First-principles data

With HSE06, we obtain for a 2D slab of BiSb3Se2Te4 a computed energy gap of 1.04 eV.